Calculated properties

Ge(110) with one H on every top Ge atom after H→Br exchange of 2.2 per nm², reaction H(surface) + HBr(g) → Br(surface) + H2(g), in-plane supercell area: 1.36 nm2 by RPBE//r2SCAN+rVV10 (remark: r2SCAN+rVV10 missed its lab check on metals) -> average reaction energy from zero to this coverage -0.61 eV, mean ΔE_rxn from 0.7 nm⁻² up to this coverage -0.60 eV
initially bare Rh(111), after adsorbing 16.1 Br per nm², reaction Br(g) → Br(surface), 0.75 nm² cell by rev-vdW-DF2//r2SCAN+rVV10 (remark: r2SCAN+rVV10 missed its lab check; a rebuilt layer, which a real surface needn't reach; r2SCAN+rVV10's magnetism here may be an artefact) -> average reaction energy from zero to this coverage -2.31 eV